Computed values

When Lu3C2 in P-3m1 is calculated with r2SCAN+SOC, the formation energy from the elements is -0.56 eV per atom.

When IrZnIn2 in P63/mmc is calculated with HSE06, the formation energy from the elements is -0.27 eV per atom.

When Fe4TiSi3 in P4/mmm is calculated with HISS, the elastic stiffness constant C33 is 601.8 GPa, the elastic stiffness constant C44 is 187.4 GPa, the Voigt-Reuss-Hill Poisson ratio ν_VRH is 0.223, the aggregate compressional wave velocity VP is 8.947 km/s, the vt (polycrystal) is 5.345 km/s and the elastic Debye temperature θD is 808.7 K.

We ran r²SCAN on Ca2MgZn3 in R-3m and found that its electron-phonon resistivity at 300 K is 20.8 uOhm cm.

When CaWO4 (calcium wolframate) in I41/a is calculated with MS1, the formation energy from the elements is -2.69 eV per atom. Experimentally, CaWO4 (I41/a) has a formation enthalpy of -1624.2 kJ/mol (scheelite, 298 K).

We ran vdW-DF-C09 on MgAg2SiS4 in I-42m and found that its formation energy from the elements is -0.74 eV per atom.

We ran MACE-MPA-0 (machine-learned potential) on NaLi2P in R3m and found that its elastic stiffness constant C44 is 10.18 GPa, its Voigt-Reuss-Hill Poisson ratio ν_VRH is 0.240, its aggregate compressional wave velocity VP is 6.355 km/s, its vt (polycrystal) is 3.717 km/s and its elastic Debye temperature θD is 454.7 K.

We ran PBEsol on NbVN2 in P-6 (remark: without LO-TO splitting) and found that its ω_max(Γ) is 664 1/cm.